Calculations on Ti5In in P-62m with r²SCAN yield a slope of ln(magnetic moment) vs. ln(volume) of 7.96 and a bulk modulus of 109 GPa. Calculations on Ho3Mn3Ga2Si in P-62m with r²SCAN (remark: 4f moments left out) yield a slope of ln(magnetic moment) vs. ln(volume) of 0.54 and a bulk modulus of 78.8 GPa. Calculations on dysprosium cobalt silicide (DyCoSi) in Pnma, orthorhombic with r²SCAN (remark: 4f moments left out) yield a slope of ln(magnetic moment) vs. ln(volume) of 4.05 and a bulk modulus of 93.1 GPa. Calculations on intermetallic V₃Sn in Pm-3n, cubic with r²SCAN yield a slope of ln(magnetic moment) vs. ln(volume) of 2.36 and a bulk modulus of 117 GPa. With r²SCAN, we obtain for Nb5V in C2/m a slope of ln(magnetic moment) vs. ln(volume) of 3.35 and a bulk modulus of 161 GPa. Calculations on intermetallic MnPd₄Pt in Cmmm, orthorhombic with r²SCAN yield a slope of ln(magnetic moment) vs. ln(volume) of 0.49 and a bulk modulus of 182 GPa. With r²SCAN, we obtain for 6H-RuBaO₃ in P6₃/mmc, hexagonal a slope of ln(magnetic moment) vs. ln(volume) of 0.06 and a bulk modulus of 147 GPa. With r²SCAN, we obtain for intermetallic Fe₄Co₃Rh in P4/mmm, tetragonal a slope of ln(magnetic moment) vs. ln(volume) of 0.33 and a bulk modulus of 203 GPa. With r²SCAN, we obtain for intermetallic Mg₃Ni₄Ga in I4/mmm, tetragonal a slope of ln(magnetic moment) vs. ln(volume) of 2.66 and a bulk modulus of 111 GPa. Calculations on L10 PdMn with r²SCAN yield a slope of ln(magnetic moment) vs. ln(volume) of 0.41 and a bulk modulus of 141 GPa. With r²SCAN, we obtain for intermetallic MnFe₄ in Fmmm, orthorhombic a slope of ln(magnetic moment) vs. ln(volume) of 1.00 and a bulk modulus of 107 GPa. With r²SCAN, we obtain for intermetallic NiRhIr₂ in Pmm2, orthorhombic a slope of ln(magnetic moment) vs. ln(volume) of 12.1 and a bulk modulus of 301 GPa. With r²SCAN, we obtain for Hf5FeRu4 in P4/mmm a slope of ln(magnetic moment) vs. ln(volume) of 2.83 and a bulk modulus of 199 GPa. Calculations on intermetallic Ti₃Ir₂Zn₂ in Cmmm, orthorhombic with r²SCAN yield a slope of ln(magnetic moment) vs. ln(volume) of 0.45 and a bulk modulus of 170 GPa. Calculations on intermetallic CoPd₄Pt₄ in I4/mmm, tetragonal with r²SCAN yield a slope of ln(magnetic moment) vs. ln(volume) of 0.74 and a bulk modulus of 216 GPa. With r2SCAN+rVV10, we obtain for barium titanium selenide (BaTi₄Se₈) in R-3m, rhombohedral a slope of ln(magnetic moment) vs. ln(volume) of 2.62 and a bulk modulus of 34.7 GPa. With r²SCAN, we obtain for intermetallic MgRhPt₆ in P4/mmm, tetragonal a slope of ln(magnetic moment) vs. ln(volume) of 4.73 and a bulk modulus of 228 GPa. Calculations on magnesium nickel nitride (Mg₂Ni₆N) in Fm-3m, cubic with r²SCAN yield a slope of ln(magnetic moment) vs. ln(volume) of 1.28 and a bulk modulus of 168 GPa. Calculations on intermetallic V₄Fe₅Zn in P4/mmm, tetragonal with r²SCAN yield a slope of ln(magnetic moment) vs. ln(volume) of 2.23 and a bulk modulus of 121 GPa. With r2SCAN+U, we obtain for CrFe₄LaSr₄O₁₅ in Cm, monoclinic a slope of ln(magnetic moment) vs. ln(volume) of 0.16 and a bulk modulus of 155 GPa. With r2SCAN+U, we obtain for Ba3Sr5MnTi7O24 in Cm a slope of ln(magnetic moment) vs. ln(volume) of 0.33 and a bulk modulus of 148 GPa. With r²SCAN, we obtain for iron cobalt aluminum silicide (FeCoAlSi) in F-43m, cubic a slope of ln(magnetic moment) vs. ln(volume) of 10.9 and a bulk modulus of 207 GPa. With r²SCAN, we obtain for hafnium vanadium silicide (Hf₅VSi₄) in P4/m, tetragonal a slope of ln(magnetic moment) vs. ln(volume) of 3.50 and a bulk modulus of 150 GPa. Calculations on intermetallic La₂Fe₃Ni in R-3m, rhombohedral with r²SCAN yield a slope of ln(magnetic moment) vs. ln(volume) of 0.82 and a bulk modulus of 77.6 GPa.